DFT results

B substituting for Si at the Σ9 (221)[1-10] symmetric tilt grain boundary in diamond-cubic Si, substituting for Si 1.2 Å from the boundary plane, charge 0, one solute atom per 1.33 nm² | r2SCAN (remark: not checked against measurements; its zero is rough, as the thin grains aren't like the bulk; a carrier is delocalized, so it depends on the cell's size) | segregation energy from a substitutional site in bulk Si (negative if bound) -0.14 eV